Task: estimate the r²SCAN+U+rVV10 result for MoLi2Cl6 (space group R-3, No. 148).
Answer: abs(C_Q) for Mo 8.62 MHz, frequency of the uppermost Mo NQR line 2.59 MHz, principal component of the electric field gradient at the chlorine site 10.8 ×10²¹ V/m², Cl quadrupolar asymmetry parameter η_Q 0.33, abs(C_Q) for Cl 21.3 MHz and frequency of the uppermost Cl NQR line 10.9 MHz

Task: estimate the r²SCAN+rVV10 result for SnInNaCl4 (space group P2_1/m, No. 11).
Answer: abs(C_Q) for In 217 MHz, frequency of the uppermost In NQR line 36.0 MHz, principal component of the electric field gradient at the tin site -20.8 ×10²¹ V/m² and Sn quadrupolar asymmetry parameter η_Q 0.42

Task: estimate the r2SCAN meta-GGA result for Sc2TiNi2 (space group Immm).
Answer: abs(C_Q) for Ti 44.1 MHz, frequency of the uppermost Ti NQR line 9.17 MHz, principal component of the electric field gradient at the nickel site 0.49 ×10²¹ V/m², Ni quadrupolar asymmetry parameter η_Q 0.95, abs(C_Q) for Ni 1.91 MHz and frequency of the uppermost Ni NQR line 1.09 MHz

Task: estimate the r²SCAN+rVV10 result for ordered Cs0.375Rb0.125K0.5Br (space group R-3m, No. 166).
Answer: abs(C_Q) for Rb 6.57 MHz and frequency of the uppermost Rb NQR line 3.29 MHz